DFT results

Q: What does DFT (LDA) give for an ultrathin sheet of SnGeS4 (+2% uniaxial strain in its plane, at right angles to a shortest lattice vector)?
A: The ionisation energy is 6.72 eV.

Task: estimate the MACE-MPA-0 (machine-learned potential) result for PdHg2Zn (Pmm2).
Answer: formation energy from the elements -0.05 eV/atom

Task: estimate the SCAN result for Hg2SSe (P3m1, no. 156).
Answer: calculated bandgap 0.00 eV

Task: estimate the PET-MAD-S 1.6 (machine-learned potential) result for Zn3MgHg2Se6 (P1, no. 1) (P1 order with 50% unlike pairs).
Answer: V/N 25.4 Å³/atom